Calculated properties

Within HSE, La₂ScGe₂(100) (space group P4/mbm) (11.2 Å thick layer) is found to have a theoretical band gap of 0.00 eV.

Within HSE, a neutral Ni-site vacancy (5-fold site) in Ca₂Ni₃AlSi₄ (space group P4̄m2) (30-atom supercell, elemental reference states) (remark: doubtful: it includes the strain energy of another functional's geometry) is found to have a formation energy of 1.94 eV.